Compound & System & Theory & Remark & Result \\
\hline
gaseous AlF2(NH2) & name: amidodifluoroaluminium & PBE0-D3(BJ)//ωB97X-D3(BJ) & - & IP_vert 10.70 eV \\
gaseous MoMeF4 & name: tetrafluoro(methyl)molybdenum & PBE0-D3(BJ)//ωB97X-D3(BJ) & not checked against measurements & IP_vert 9.63 eV; VEA 1.86 eV; adiabatic electron affinity 2.67 eV; vertical detachment energy (VDE) of the anion 3.37 eV \\
gaseous Ta(NH2)2 & name: diamidotantalum & PBE0-D3(BJ)//ωB97X-D3(BJ) & not checked against measurements & IP_vert 6.42 eV; VEA 0.19 eV; adiabatic electron affinity 0.26 eV; vertical detachment energy (VDE) of the anion 0.39 eV \\
gaseous La(OMe)3 & name: trimethoxolanthanum & ωB97M-V//ωB97X-D3(BJ) & not checked against measurements & IP_vert 9.25 eV; adiabatic ionization potential 8.27 eV; VEA 0.22 eV; adiabatic electron affinity 0.30 eV; vertical detachment energy (VDE) of the anion 0.45 eV \\